First-principles data

N2 Sc1 Zr1(10-10) in R-3m (film 9.2 angstroms in thickness) was studied in HSE06 (remark: doubtful: it includes the strain energy of another functional's geometry), where its surface formation energy equals 3.0 J m-2.
Nb1 Rb1 S3(010) in Cmc21 (film 18.2 angstroms in thickness) was studied in PBEsol, where its mean distance to the closest neighbouring atom equals 2.532 Å, its extent of the slab's atomic coordinates along the surface normal equals 16.30 Å and its closest atom–atom distance equals 2.242 Å.
Within vdW-DF-C09, Cs1 F12 Rb1 Tc2 in R-3m is found to have a ΔEf of -2.5 eV/atom.
Within PBEsol, Nb3WMo2 in Cmmm is found to have a ΔEf of -0.1 eV/atom.
Within optB88-vdW, a Ni_Nb center in Nb2 O5 in P-1 (sublattice concentration 1/8) is found to have a net spin magnetic moment per cell of 2.991 Bohr magnetons and a largest on-site spin moment of 1.129 Bohr magnetons.
Within HISS, a thin film exposing the (101) face of Ca3 N6 W2 (slab thickness of about 8 Å, indexed in the ordered cell, N atoms nearest the surface replaced with As) is found to have an ionization potential of 5.6 eV.
Vanadium substituting for hafnium (site 1 of 3) in Hf3 Se9 Te1 Ti2 in P3m1 (sublattice concentration 1/9) was studied in rVV10, where its ΔE_sub equals 2.2 eV.
Within HSE06+D3, a 2D slab of Cl1 H1 S1 Zr1 in R3m (2 layers thick) is found to have a computed Eg^dir of 1.731 eV and a hole effective mass (harmonic mean over directions) of 0.564 m_0.
Within r²SCAN, a neutral Zr_Bi center (site 2 of 2) in Bi2 Ca1 O6 Zr1 in R3 (periodic cell with 30 atoms) (remark: doubtful: differences from other cells or methods may come from unequal k-meshes, smearings or other settings) is found to have a largest on-site spin moment of 0.201 Bohr magnetons.
Within mBEEF, a Hf_Sc center (16-fold site) in Pt7 Sc3 Si4 in P-1 (sublattice concentration 1/6) (remark: doubtful: it includes the strain energy of another functional's geometry) is found to have a ΔE_sub of 1.0 eV.
Within PBEsol, a thin film exposing the (110) face of Ru1 V1 (about 13 Å thick, with copper in place of the outermost ruthenium) is found to have a vacuum work function of 4.5 eV.
N3 Nb1 Ti1 Zr1 in C2/c was studied in PBEsol (remark: without LO-TO splitting), where its highest Γ-point phonon frequency equals 614 cm^-1.
Within PET-OMAD-S (machine-learned potential), a neutral Sn vacancy in Ti6ZnSn in Pm-3 (32-atom cell, from the pure elements) is found to have a defect formation energy of 3.6 eV.
Within PBEsol, Ba2 S3 Sr1(10-10) in P-3m1 (film 3.8 angstroms in thickness) is found to have a surface formation energy of 0.8 J m-2.
S2 Th1(110) in Fm-3m (film 11.7 angstroms in thickness) was studied in r²SCAN, where its electron affinity χ equals 2.7 eV.
Within rMS-RPBEl, an Ir_Rh center (13-fold site) in Rh3 Sc2 Y1 in P4/mmm (sublattice concentration 1/12) is found to have a DOS within ~0.4 eV of EF of 0.412 states/eV per atom.
Ge2 W1 in I4/mmm was studied in LDA, where its DOS within ~0.4 eV of EF equals 0.280 states/eV per atom.
The (11-20) surface of Ga4AlN2As3 in R3m (5.5 Å film) was studied in BEEF-vdW, where its computed Eg^dir equals 0.742 eV.
Within HSE06, a neutral Va_Ni center in Ir9 Ni1 V2 in P4/mmm (48-atom supercell, referenced to the pure elements) (remark: doubtful: it includes the strain energy of another functional's geometry) is found to have a defect formation energy of 2.0 eV.
Within r2SCAN+SOC, the (110) surface of YSc2Pd3 in P4/mmm (9.4 Å film) (remark: doubtful: it includes the strain energy of another functional's geometry) is found to have a surface formation energy of 1.2 J m-2.
A neutral In vacancy (site 1 of 3) in In3Ga5P6As2 in R3m (48-atom cell, from the pure elements) was studied in LDA (remark: doubtful: it includes the strain energy of another functional's geometry), where its defect formation energy equals 3.4 eV.
A Pb_Mg center (14-fold site) in Ag1 Ba4 Mg3 in P4/mmm (sublattice concentration 1/12) was studied in r²SCAN, where its DOS within ~0.4 eV of EF equals 0.867 states/eV per atom.
Within r²SCAN, Ge substituting for Bi (site 1 of 2) in KNaMg2Bi2 in P4mm (1 in 8) (remark: doubtful) is found to have a net spin magnetic moment per cell of 0.333 Bohr magnetons and a largest on-site spin moment of 0.080 Bohr magnetons.
C2 Si1 Ti1 in P3m1 was studied in r²SCAN, where its hole effective mass (harmonic mean over directions) equals 0.394 m_0.